formula	space group	case	theory	remark	IP [eV]
Ni2PtF8 (001) surface	C2/m	12.5 Å film	HSE06 hybrid DFT	not the ground state	9.06